Simulation summary

PET-OMat-S (machine-learned potential) run on CuZr (P-6m2, #187) finished: formation energy from the elements = 0.14 eV per atom